First-principles data

Within r2SCAN+rVV10, Ba₂Pt₃AgBi₄ [P-4m2] is found to have a worst-axis resistivity scaling figure of merit ρ_0 × λ of 41.5 ×10⁻¹⁶ Ω m².